Computed values

Calculations on the gas-phase reaction MoO2Br2 + SiH(NH2)3 → MoH(O)(OSi(NH2)3)Br2 (second reactant: a molecular model of a hydride on nitride; surface modeled: silicon nitride) with transition-state theory with Eckart tunneling on PW6B95-D3(BJ)//ωB97X-D3(BJ) (ωB97X-V for some structures) (remark: not checked against measurements; another of the model's groups binds in the highest saddle, which may lie too low) yield a log₁₀[k_∞(100 °C)/(cm³ molec⁻¹ s⁻¹)] of -17.8, a log₁₀[k_∞(200 °C)/(cm³ molec⁻¹ s⁻¹)] of -17.5, a log₁₀[k_∞(300 °C)/(cm³ molec⁻¹ s⁻¹)] of -17.3 and a log₁₀[k_∞(400 °C)/(cm³ molec⁻¹ s⁻¹)] of -17.2.
Calculations on the reaction Si-N + H2O → Si-OH + H-N of one molecule with one Si-N bond in a-Hf2Si2O5N2 (lowest found in a search over such bonds) with rev-vdW-DF2 on r²SCAN+rVV10 geometries (remark: barely checked against measurements; a learned potential made the glass; probably about 0.2 eV too low, to judge by coupled cluster on molecules; the search is unsure in glasses with a metal) yield a transition-state energy relative to the gas-phase molecule and pristine glass of -0.12 eV.
Calculations on an O atom (bonded to 2 Si at 1.64 to 1.65 Å with an angle of 167°; 2.5 Å into the amorphous SiO2 from the Si0.75Ge0.25/SiO2 interface at the channel's lower face) in a stack of HfO2 with an interfacial layer of SiO2 on Si0.75Ge0.25(001) strained to match silicon with HSE06 ΔSCF (remark: atoms' shifts narrowly missed their lab check; one small model of the interface; the alloy is an ordered stand-in) yield an O 1s core-level shift relative to the mean binding energy inside the amorphous SiO2 on the channel's top face of 0.22 eV.
With r²SCAN, we obtain for W on Ru's site in amorphous Ru80P20 (mean over sites) (remark: not checked against measurements; a learned potential made the glass; sites were chosen for an easy hop of the host's atom) a solute–vacancy binding energy for an adjacent Ru vacancy (positive = attraction) of 0.04 eV and a migration barrier into a neighboring Ru vacancy of 0.77 eV.
With r²SCAN+rVV10, we obtain for Ta(NMe2)5 adsorbed on bare bixbyite Y2O3(111) (coverage 0.52 per nm², intact) a total Bader charge summed over the adsorbate atoms, net of nuclear charge of -0.23 e and a vacuum level shift ΔE_vac due to adsorption of -0.16 eV.
Calculations on wurtzite AlN with Mg on 25% of the cation sites and Si on 25% of the cation sites (stress-free, one quasi-random Al24Mg12Si12N48 cell, lowest unconstrained path found for polarization reversal in 48 formula units) with r²SCAN+rVV10 yield a transition-state cell volume normalized per cation site of 21.41 Å³, a c/a at the transition state of 1.616 and a computed band gap (at the transition state) of 2.90 eV.
With PBE0-D3(BJ), we obtain for the gas-phase reaction SnMe3(NC4H8) → SnMe3 + NC4H8 (NC4H8: pyrrolidino) a Sn-L bond length in the reactant (L = leaving ligand, bound through N) of 2.043 Å, an overall Wiberg-Mayer bond order between the leaving ligand and the rest of the complex of 0.78, a reciprocal of the compliance constant of the bond that breaks of 255 N/m, a sum of Bader atomic charges over the leaving ligand in the reactant of -0.57 e and a ΔE_elec for dissociation into unrelaxed fragments of 279 kJ mol⁻¹.
With LC-ωPBE-D3(BJ)/SMD//B3LYP-D4 with no outer waters, we obtain for the aqueous conversion of [Zn(C2H6O7P2)(H2O)4] (octahedral, singlet, ligand bound by 2 phosphoryl O, protonated at alcohol O and phosphoryl O ×2) to [Zn(C2H6O7P2)(H2O)3] (trigonal bipyramidal, singlet, ligand bound by 2 phosphoryl O, protonated at alcohol O and phosphoryl O ×2) (balanced by liquid water; ligand, in any protonation state: 1-hydroxyethane-1,1-diphosphonate) (remark: not checked against measurements) a ΔG° at 25 °C of -10.5 kJ mol⁻¹.
Calculations on C on the O site (CO) in quartz (silica) [No. 154] (charge +1, spin 1/2, about C1 symmetry, nucleus: C with 1 O at 1.38 Å and 2 Si at 1.84 to 1.85 Å, part of the defect and with the most spin) with r²SCAN on HSE06 geometries (remark: this charge is never the stable one; in a test radical the isotropic part was over 25% off the all-electron value) yield an isotropic ¹³C hyperfine coupling constant of 160 MHz and a dipolar ¹³C hyperfine coupling constant T (A∥ = a_iso + 2T) of 69.9 MHz.
With PBEsol ΔSCF on r²SCAN+rVV10 geometries, we obtain for an N atom (in C6H18N3Zr; bonded to 2 C and Zr) of the adsorbed product of the step O-H* + Zr(NMe2)4 → O-Zr(NMe2)3* + HNMe2 on hydroxyl-covered monoclinic HfO2(-111) with OH densities of 2.3 nm⁻² (terminal) and 2.3 nm⁻² (bridging) (coverage 0.76 per nm²) (remark: not checked against measurements; the product may have lower forms) a ΔE_b(N 1s) vs. gas-phase Zr[N(CH3)2]4 (N bonded to 2 C and Zr) of -0.13 eV.
With r²SCAN+rVV10//rev-vdW-DF2, we obtain for the reaction 4/3 AlH3(N(CH3)3)(g) + MoCl4(g) → Mo(s) + 4/3 AlCl3(g) + 4/3 N(CH3)3(g) + 2 H2(g) (remark: this method missed its lab check, putting depositions too far uphill) a reaction energy (electronic) of -3.29 eV, a reaction free energy at 200 °C with each gas at 1 bar of -4.64 eV, a reaction free energy at 300 °C with each gas at 1 bar of -4.90 eV and a reaction free energy at 400 °C with each gas at 1 bar of -5.16 eV.
With HSE, we obtain for an O vacancy in a stack of amorphous SiO2 between TiN(001) electrodes with 1.7 more O per nm² (5.8 Å from the electrode's outer plane at interface 1, in the amorphous SiO2, at a site bonded to 2 Si, 8.6×10¹³ per cm²) (remark: one site in one model; not checked against measurements) a formation energy with the electron reservoir at the electrode Fermi level and O2 molecules as the atomic reservoir of 5.55 eV, a scavenging energy to move this site's O into the electrode (negative if favourable), on an inner site of the electrode's N, which is pushed towards the interface or into it of 3.98 eV, an energy to transfer this site's O onto an already vacant N site of the electrode (negative if energetically favourable) of 1.40 eV and an E(O moved to nearer interface) − E(O at this site) of 1.66 eV.
With DLPNO-CCSD(T)/CBS//B3LYP-D4 plus ωB97M-V/SMD solvation, we obtain for the aqueous oxidation of the Si-H bond of Si(BH3⁻)(SiH3)(OH)-H (a cluster model of silicon with boron) by HO2⁻ (3 further explicit waters, etchant at 1 mol/L, multistep oxidation) (remark: this method missed its lab check; continuum solvation is poor at so high a charge) a ΔG_RC relative to isolated reactants (T = 25 °C) of 17.2 kJ mol⁻¹, a ΔG of TS1 for Si-O bond formation at 25 °C with respect to the separate reactants of 46.9 kJ mol⁻¹, a ΔG(INT) vs. separated reactants (adduct, 25 °C) of 43.5 kJ mol⁻¹, a Gibbs free energy change from the separate reactants to transition state 2 (O–H bond formation, Si–H and O–O bond rupture, H transfer) at 25 °C of 85.0 kJ mol⁻¹ and a Gibbs free energy of the product complex relative to the separated reactants at 25 °C of -429.5 kJ mol⁻¹.
With PBE0-D3(BJ)//ωB97X-D3(BJ), we obtain for the gas-phase dissociative ionization e⁻ + HfCl2(OtBu) → HfCl2 + OtBu⁺ (rearranged) + 2 e⁻ (remark: not checked against measurements) a thermochemical reaction threshold ΔE(0 K) of 11.25 eV.
Calculations on a wurtzite Al0.67Sc0.33N(0001) film sandwiched between two Pt(111) electrodes under short-circuit boundary conditions (8 cation planes thick, ordered alloy with zigzag chains of the rarer cation, fcc Pt strained to fit the film, abrupt single-domain model, with 1/3 N removed for each outermost cation at its top interface, at the bottom electrode) with PBEsol on r²SCAN+rVV10 geometries (remark: the same calculation in r2SCAN+rVV10 missed its lab check; a band edge may be pinned at the Fermi level; includes any change in the interface's bonding) yield an n-type Schottky barrier for P away from the electrode relative to P toward it of -0.55 eV.
With HISS, we obtain for a •N=Si2 center near the interface of Si4O5N2 on Si(001) (3.7 Å into the amorphous Si4O5N2 from interface 2) (remark: one site in one model; shallow levels aren't counted) an equilibrium charge state at E_F = E_VBM of Si of 0.00 e and a q at E_F = E_CBM of Si of -1 e.
With HSE06 + Boltzmann transport with a constant mean free path, we obtain for TaTe4 (tantalum tetratelluride) [No. 124] (r2SCAN structure) (remark: not checked against measurements; without dispersion, so weakly bound layers or chains may lie too far apart) a Δρ_⊥/ρ_0 (orbital, averaged over three axes, Bλ = 100 T·nm) of 1.4 %, a Δρ_⊥/ρ_0 (orbital, averaged over three axes, Bλ = 1000 T·nm) of 32 %, an orbital Δρ_∥/ρ_0 averaged over three axes at Bℓ = 100 T·nm of 0.71 % and an orbital Δρ_∥/ρ_0 averaged over three axes at Bℓ = 1000 T·nm of 18 %.
Calculations on Pd2Be [I4/mmm] with GGA-PBEsol (remark: not checked against measurements) yield a ρ₀λ product along a (constant mean free path approximation) of 8.10 ×10⁻¹⁶ Ω m², a (ρ₀λ)_c, constant mean free path of 10.0 ×10⁻¹⁶ Ω m² and a direction-averaged ρ₀λ product (constant mean free path approximation) of 8.65 ×10⁻¹⁶ Ω m².
Calculations on the aqueous oxidation of the Si-Ge bond of SiH3-GeH3 (a cluster model of SiGe) by HO2⁻ (3 further explicit waters, etchant at 1 mol/L, multistep oxidation) with r²SCAN-D4/SMD//B3LYP-D4 (remark: this method missed its lab check; ωB97M-V's barriers for Ge and SiGe are far above those from measured etch rates) yield an activation free energy at 25 °C (largest rise from the reactants or any earlier minimum) of 33.9 kJ mol⁻¹ and a log10 k (Eyring, per bond, k in s⁻¹, 25 °C, 1 M etchant) of 6.9.
With RPBE-D3//r²SCAN+rVV10, we obtain for CH4/a-Si2N2O (surface groups per nm²: 1.7 NH2, 3.4 OH, 3.4 NH) (coverage 0.85 per nm², intact) (remark: not checked against measurements; one small patch, and a learned potential made the glass; the surface is metastable, as it has a lower form) a ΔE_ads (negative means binding) of -0.23 eV.
With ωB97M-V//ωB97X-D3(BJ), we obtain for Ru(O2CH)2⁺ formation via neutral loss of O2CH from Ru(O2CH)3⁺ in the gas phase (remark: not checked against measurements) a ΔE_diss(0 K) of 2.90 eV.
Calculations on Cd on the Si site (CdSi) in 4H-silicon carbide (on the hexagonal site of Si, net spin 1 μB at charge -1 and 0 μB at charge -2) with HSE (remark: such barriers missed their lab check, and real ones can be far lower) yield a classical barrier to electron trapping by the defect in charge state -1, from configuration-coordinate curves of 1.27 eV, a Marcus-theory energy barrier to electron capture, initial charge -1 of 1.61 eV and a Marcus barrier for hole capture in charge state -2 of 0.95 eV.
Calculations on monoclinic (P21/c) HfO2 with Be on 3.12% of the cation sites and compensating vacancies on 1.56% of the O sites (stress-free, one quasi-random Hf31BeO63 cell) with r²SCAN (remark: not checked against measurements) yield a shortest edge length of the pseudo-cubic unit cell of 5.106 Å, a b_pc (a_pc ≤ b_pc ≤ c_pc) of 5.174 Å and a longest pseudocubic axis of 5.297 Å.
With harmonic transition-state theory on optB88-vdW//rev-vdW-DF2, we obtain for the bond scission of adsorbed CCHCHCCCHO that gives CCHCHCCCO* and H* on rhodium (211) (remark: the same calculation in rev-vdW-DF2 missed its lab check on barriers) a log10 k_f(200 °C) in s⁻¹ of 6.1, a log10 k_f(300 °C) in s⁻¹ of 7.3, a log10 k_f(400 °C) in s⁻¹ of 8.1 and a base-10 logarithm of the per-site reverse rate constant in s⁻¹ at 300 °C and unit coverages of 7.3.
With r²SCAN ΔSCF on r²SCAN+rVV10 geometries, we obtain for an N atom (in C6H18N3Sn; bonded to 2 C and Sn; one of 2 alike) of reacted Sn(NMe2)4 (split into C6H18N3Sn (on Al and Ru) and C2H6N (on Al and Ru)) on clean RuAl(110) (coverage 1.00 per nm²) (remark: not checked against measurements; other products may be lower) a work-function-corrected N 1s binding energy shift (adsorbate-free surface Φ added) from N bonded to 2 C and Sn in tetrakis(dimethylamido)tin(IV) vapour of -1.01 eV, an initial-state ΔBE of N 1s (reference: N bonded to 2 C and Sn in Sn(NMe2)4 vapor, work function of the adsorbate-free surface added) of 0.76 eV and a final-state (screening) part of the N 1s shift (relative to N bonded to 2 C and Sn in gaseous Sn(NMe2)4, after adding the adsorbate-free surface's work function) of -1.77 eV.
With GGA-PBEsol, we obtain for H on the N site (HN) in AlN (aluminum nitride) (neutral, H relaxed off the site, like an interstitial beside a vacancy) a H self-force constant along the softest principal axis of 3.5 eV/Å², an on-site force constant of H along the intermediate principal axis of 4.2 eV/Å² and a H self-force constant along the stiffest principal axis of 16.0 eV/Å².
With r²SCAN with semicore states, we obtain for an In atom (bonded to 6 O at 2.08 to 2.47 Å) in amorphous In-Ga-Zn oxide (In:Ga:Zn = 5:1:3) (defect-free, quenched sample 1) (remark: such values missed their lab check, which had only other elements; a learned potential made the glass) a QCC C_Q for In-115 of 235 MHz.
With rev-vdW-DF2, we obtain for atomic B on the Ru/Si-terminated CsCl-type RuSi(110) surface (1.4 B atoms/nm², most stable site) (remark: this method missed its lab check on pure metals) a ΔE_B = E(B*) + (3/2) E(H2, gas) − E(*) − E(BH3, gas) of -0.10 eV.
With r²SCAN, we obtain for an O atom (bonded to 2 Ga; 2.76 Å from the defect) at an O vacancy holding two H (charge 0; as two H on metals; the missing O was bonded to 4 Ga; nearest metals Ga at 1.8 Å, Ga at 2.1 Å, Ga at 2.2 Å, Ga at 2.3 Å and Ga at 3.2 Å) in amorphous Ga2O3 (remark: such values missed their lab check; a learned potential made the glass) a C_Q (e²qQ/h) of ¹⁷O of -5.90 MHz and an asymmetry η_Q of the quadrupole coupling tensor of 0.55.
Calculations on an N atom (in C8H24N4Ta; bonded to 2 C and Ta) of the adsorbed product of the step Ta(NMe2)5 → Ta(NMe2)4* + NMe2* on clean Ru(0001) (coverage 0.99 per nm²) with r²SCAN on r²SCAN+rVV10 geometries (remark: the product may have lower forms; the hole is probably overscreened in this small cell; a charge-transfer final state, so the main line may lie higher) yield a Q_Bader of N (final state, incl. core-hole charge) of -1.18 e and a Bader electron gain ΔN of the adsorbate in response to core ionization (overestimates the transferred charge) of 0.85.
With PBE0-D3(BJ)//ωB97X-D3(BJ), we obtain for the gas-phase reaction Hf(CH3O)3Cp + Si(OH)2(OSiH3)2 → Hf(OSi(OH)(OSiH3)2)(CH3O)3 + CpH (second reactant: a molecular model of a geminal silanol; surface modeled: silica) (remark: not checked against measurements) a Δ_rH(298 K) of -18.5 kJ mol⁻¹.
Calculations on the reaction O-H* + Ti(NMe2)4 → O-Ti(NMe2)3* + HNMe2 (Ti(NMe2)4 = tetrakis(dimethylamido)titanium) at a full inhibitor layer of acetic acid (bound by AcOH + OH* → C2H3O2* + H2O; 4.1 per nm²), less one molecule per cell, on amorphous TiO2 surface with an OH density of 4.1 nm⁻² (1.46 nm² cell, gas at 10 Pa) with transition-state theory on optB88-vdW//r²SCAN+rVV10 (remark: not checked against measurements; from a constrained structure, not a true saddle; one patch of a glass that a learned potential made; with estimated vibrations) yield a base-10 logarithm of the per-site net rate in s⁻¹ at 150 °C, assuming no competing reactions of 2.7, a base-10 logarithm of the per-site net rate in s⁻¹ at 250 °C, assuming no competing reactions of 0.7 and a base-10 logarithm of the per-site net rate in s⁻¹ at 350 °C, assuming no competing reactions of -0.5.